Computed values

crystal; system; method; remark; oxygen-17 quadrupolar coupling C_Q [MHz]
amorphous InGaZnO4 of low density (5.53 g/cm³); "O atom (bonded to 2 In and 1 Zn; 3.09 Å from the defect) at an O vacancy (charge 0; the missing O was bonded to 3 In and 1 Zn; nearest metals In at 1.7 Å, Zn at 2.0 Å, In at 2.5 Å, In at 2.9 Å and In at 2.9 Å)"; HSE06 on r²SCAN geometries; "such values missed their lab check; a learned potential made the glass"; 6.03